Computed values

## Ca2GaGeAs in P21/m
r2SCAN+rVV10 results
formation energy: -0.82 eV/atom

## C24H40O6 in P-1
r2SCAN+rVV10 results
formation energy: -0.29 eV/atom

## ordered Ba0.375Sr0.625MoO3 in P222
r2SCAN+U results
formation energy: -2.63 eV/atom

## Pd7Al in Fm-3m
r2SCAN meta-GGA results
formation energy: -0.31 eV/atom

## La5Ag2Au5 in C2/m
r2SCAN meta-GGA results
formation energy: -0.70 eV/atom

## ScCo2Al in P4/mmm
r2SCAN meta-GGA results
formation energy: -0.36 eV/atom

## Cu4Zn3Ga in P4/mmm
r2SCAN meta-GGA results
formation energy: -0.10 eV/atom

## Cs2AlHF4 in P4/mmm
r2SCAN meta-GGA results
formation energy: -2.85 eV/atom

## TlMgGaF6 in Imma
r2SCAN meta-GGA results
formation energy: -3.04 eV/atom

## AcSb3S6 in P21/m
r2SCAN+rVV10 results
formation energy: -0.86 eV/atom

## CaSmCuO3Cl in P4/nmm
r2SCAN+U results
formation energy: -2.67 eV/atom

## HfIr2 in C2/m
r2SCAN meta-GGA results
formation energy: -0.86 eV/atom

## Pt2PdGa in Fmmm
r2SCAN meta-GGA results
formation energy: -0.49 eV/atom

## SrCaPtAg in F-43m
r2SCAN meta-GGA results
formation energy: -0.56 eV/atom

## Ra2Sc2O5 in Pbam
r2SCAN meta-GGA results
formation energy: -3.32 eV/atom

## InGa5I6 in C2/m
r2SCAN+rVV10 results
formation energy: -0.30 eV/atom

## La3GaC in C2/m
r2SCAN meta-GGA results
formation energy: -0.36 eV/atom

## HfTaCo in Ima2
r2SCAN meta-GGA results
formation energy: -0.14 eV/atom

## ScInPo2 in R-3m
r2SCAN+rVV10 results
formation energy: -0.74 eV/atom

## C4H6CuO6 in P21/c
r2SCAN+rVV10 results
formation energy: -0.78 eV/atom

## C4H11NO2 in P21/c
r2SCAN+rVV10 results
formation energy: -0.40 eV/atom

## Tm4Ir7Ge6 in Im-3m
r2SCAN meta-GGA results
formation energy: -0.99 eV/atom

## Ca2LaSe3 in Immm
r2SCAN+rVV10 results
formation energy: -2.26 eV/atom

## SrMg8Zn4 in I4/mmm
r2SCAN meta-GGA results
formation energy: -0.12 eV/atom

## Cs6CaS4 in P63mc
r2SCAN+rVV10 results
formation energy: -1.50 eV/atom

## Sc5ZnGa4 in P4/mmm
r2SCAN meta-GGA results
formation energy: -0.60 eV/atom

## Co2HTeO6 in P1
r2SCAN+U results
formation energy: -1.19 eV/atom

## Cr8Fe in I4/mmm
r2SCAN meta-GGA results
formation energy: 0.10 eV/atom

## K3La(BO3)2 in Pnnm
r2SCAN meta-GGA results
formation energy: -2.66 eV/atom

## Y6Rh5Ir in Cmmm
r2SCAN meta-GGA results
formation energy: -0.88 eV/atom

## HgMn4Br8 in R-3m
r2SCAN+U+rVV10 results
formation energy: -1.09 eV/atom

## C10H8Cl2N2OSV in P-1
r2SCAN+rVV10 results
formation energy: -0.30 eV/atom